First-principles data

| compound | case | functional | remark | result |
|---|---|---|---|---|
| fluorinated monoclinic HfO2(-111) with a surface F density of 18.3 × 10¹⁴ cm⁻² | O atom (bonded to H and C, and to Hf of the surface; donating an H bond to F) of intact adsorbed EtOH, coverage 0.76 per nm² | HSE06 ΔSCF on r2SCAN+rVV10 geometries | not checked against measurements; the surface is metastable, as it has a lower form; a bond of the surface opens | core-level O 1s binding-energy shift (relative to O bonded to H and C in gaseous EtOH) 1.07 eV |
| a-Si3N4 surface at coverages of 4.3 nm⁻² for NH2 and 4.3 nm⁻² for NH | O atom (in a molecule with no bond to the surface; bonded to C; accepting an H bond from N) of intact adsorbed HCOOH, coverage 0.86 per nm² | r2SCAN ΔSCF on r2SCAN+rVV10 geometries | not checked against measurements; one small patch, and a learned potential made the glass; the surface is metastable, as it has a lower form; less sure, as electrons probably drifted into a level that the hole pulls down | O 1s binding energy shift relative to O bonded to C in gas-phase HCOOH -2.74 eV; final-state contribution to the O 1s core-level shift relative to O bonded to C in gas-phase HCOOH -1.65 eV |